Calculated properties

Task: estimate the r²SCAN result for SD-Li2PO2N.
Answer: electronic contribution to the dielectric constant from r2SCAN 2.85